PET-OMat-S (machine-learned potential) gives half-Heusler TiPtGe [F-43m] (remark: without LO-TO splitting) a highest optical phonon frequency at Γ of 235 1/cm.
PET-OMAD-S (machine-learned potential) gives TiRuZnSn [No. 119] a formation energy of -0.27 eV per atom.